melt-quenched amorphous InGaZnO₄ (quench rate 270 K/ps), Zn atom (bonded to 4 O; 2.59 Å from the defect) at interstitial H (charge -1; as a hydroxyl; nearest metals Zn at 2.6 Å, In at 2.6 Å, In at 2.7 Å, Ga at 3.0 Å and In at 3.4 Å)
functional: r2SCAN
remark: not checked against measurements; a learned potential made the glass; metals trap two of the electrons, and in HSE06 such forms are almost never as stable as charge +1; without the cell's charged background, about 0.2 eV higher per unit of positive charge; with the core hole its sign may differ
Zn 1s binding energy shift without final-state effects, relative to the Zn average in the defect-free film: -0.44 eV
initial-state ΔBE(Zn 1s) vs. the same atom without the defect: 0.30 eV